Calculated properties

LDA on r2SCAN+rVV10 geometries run on a free-standing (001) film of 4 cation layers cut from tetragonal (P42/nmc) Hf0.5Zr0.5O2, indexed on a 3.6 × 3.6 × 5.2 Å cell, Hf and Zr in alternate planes, bare (remark: not checked against measurements; it may have no barrier to the lower form; only metastable) finished: surface energy (mean of both faces) = 1.69 J/m2, energy relative to the bulk monoclinic (P21/c) phase = 758.4 meV per cation, magnitude of the difference between its faces' vacuum levels = 0.00 eV
PBEsol on r2SCAN+rVV10 geometries run on free-standing (110) slab of monoclinic (P21/c) HfO2 with 4 cation layers, adsorbate-free (remark: not checked against measurements) finished: surface energy (mean of both faces) = 1.46 J/m2, energy relative to the bulk monoclinic (P21/c) phase = 864.0 meV per cation, magnitude of the difference between its faces' vacuum levels = 0.00 eV